First-principles data

F5NaNbORb2 (I4mm, #107), neutral missing Rb atom, simulation box of 30 atoms | DFT-PBEsol (remark: doubtful: the average over energy may be far from the value at the Fermi level itself, and can even change the other way) | mean density of states in a window of roughly ±0.4 eV centred on EF: 0.293 states/eV per atom
AsHf4N2Sn (P-6m2, #187), W at the Hf position (site 2 of 2), 1 of 16 replaced | DFT-PBEsol | mean density of states in a window of roughly ±0.4 eV centred on EF: 0.382 states/eV per atom